Computed values

tetragonal RuPt₄Pd₃ (I4/mmm, #139) | PBEsol | lowest optical phonon at the zone centre (negative if imaginary) 85.53 cm⁻¹
LaNiRuGe2 (I-4m2) | PBEsol | lowest optical phonon at the zone centre (negative if imaginary) 122.9 cm⁻¹
Mg4La2AuAg (Amm2) | PBEsol | lowest optical phonon at the zone centre (negative if imaginary) 59.41 cm⁻¹
tetragonal MgZn₂Se₃ (I4̄m2, #119) | PET-OMat-S (machine-learned potential) | lowest optical phonon at the zone centre (negative if imaginary) 62.86 cm⁻¹
orthorhombic RbK₂I₃ (Immm, #71) | PBEsol | lowest optical phonon at the zone centre (negative if imaginary) 37.21 cm⁻¹
BaCuBi (P-6m2) | PET-MAD-S 1.6 (machine-learned potential) | lowest optical phonon at the zone centre (negative if imaginary) 81.25 cm⁻¹
tetragonal VCoPtPd (I4̄m2, #119) | SevenNet-l3i5 (machine-learned potential) | lowest optical phonon at the zone centre (negative if imaginary) 102.2 cm⁻¹
trigonal Cs₂Y₂S₃Te (P3m1, #156) | PBEsol | lowest optical phonon at the zone centre (negative if imaginary) 39.54 cm⁻¹
Ba2PbF6 (Immm) | PBEsol | lowest optical phonon at the zone centre (negative if imaginary) 39.70 cm⁻¹
rhombohedral Nb₃N₂ (R3̄c, #167) | PET-MAD-S 1.6 (machine-learned potential) | lowest optical phonon at the zone centre (negative if imaginary) 153.3 cm⁻¹
orthorhombic Ta₆WMo₅ (Immm, #71) | PBEsol | lowest optical phonon at the zone centre (negative if imaginary) 116.5 cm⁻¹
Sc5TiAs6 (C2/m) | MACE-MPA-0 (machine-learned potential) | lowest optical phonon at the zone centre (negative if imaginary) 107.3 cm⁻¹
orthorhombic HfSiC₂ (Pmc2₁, #26) | PBEsol | lowest optical phonon at the zone centre (negative if imaginary) 73.78 cm⁻¹
hexagonal SrPtGa (P6̄m2, #187) | PET-OMAD-S (machine-learned potential) | lowest optical phonon at the zone centre (negative if imaginary) 76.95 cm⁻¹
tetragonal Ti₃CrRu₄ (P4/mmm, #123) | PBEsol | lowest optical phonon at the zone centre (negative if imaginary) 87.80 cm⁻¹
Fe3SnGe (R-3m) | r2SCAN (remark: doubtful) | lowest optical phonon at the zone centre (negative if imaginary) 80.26 cm⁻¹
tetragonal YScCu (I4mm, #107) | PET-OMat-S (machine-learned potential) | lowest optical phonon at the zone centre (negative if imaginary) 111.1 cm⁻¹
trigonal HgZn₃Se₄ (P3m1, #156) | Stillinger-Weber (force field) | lowest optical phonon at the zone centre (negative if imaginary) 39.03 cm⁻¹
orthorhombic Rh₅CuAl₆ (Immm, #71) | PBEsol | lowest optical phonon at the zone centre (negative if imaginary) 84.35 cm⁻¹
IrInO4 (P2/c) | PBEsol | lowest optical phonon at the zone centre (negative if imaginary) 116.5 cm⁻¹
MgY3Ir2 (P4/mmm) | PBEsol | lowest optical phonon at the zone centre (negative if imaginary) 62.98 cm⁻¹
tetragonal Rb₂K₂OBr₂ (I4/mmm, #139) | LDA | lowest optical phonon at the zone centre (negative if imaginary) 43.81 cm⁻¹
CaCu2Al2 (P4/nmm) | PBEsol | lowest optical phonon at the zone centre (negative if imaginary) 41.37 cm⁻¹
Ta5Ru6Cu (Immm) | PET-OMat-S (machine-learned potential) | lowest optical phonon at the zone centre (negative if imaginary) 70.51 cm⁻¹
orthorhombic CsRbAuP (Ama2, #40) | PET-MAD-S 1.6 (machine-learned potential) | lowest optical phonon at the zone centre (negative if imaginary) 34.83 cm⁻¹
hexagonal BaAuSn (P6̄m2, #187) | r2SCAN (remark: doubtful: it relaxed to a cell whose proportions differ from the given one's by over 8%) | lowest optical phonon at the zone centre (negative if imaginary) 63.31 cm⁻¹
W2MoGe2Si4 (I4mm) | SevenNet-l3i5 (machine-learned potential) | lowest optical phonon at the zone centre (negative if imaginary) 79.73 cm⁻¹
tetragonal Pt₄AuCu (P4/mmm, #123) | PBEsol | lowest optical phonon at the zone centre (negative if imaginary) 49.57 cm⁻¹
VWTaC3 (P3m1) | PET-OMAD-S (machine-learned potential) | lowest optical phonon at the zone centre (negative if imaginary) 85.70 cm⁻¹
tetragonal RuCoCu₂ (P4/mmm, #123) | PET-OMat-S (machine-learned potential) | lowest optical phonon at the zone centre (negative if imaginary) 104.0 cm⁻¹
orthorhombic Zr₂MoSi₆ (C222, #21) | PET-OMat-S (machine-learned potential) | lowest optical phonon at the zone centre (negative if imaginary) 130.9 cm⁻¹
orthorhombic CaGa₂Sn (Pnma, #62) | PBEsol | lowest optical phonon at the zone centre (negative if imaginary) 37.11 cm⁻¹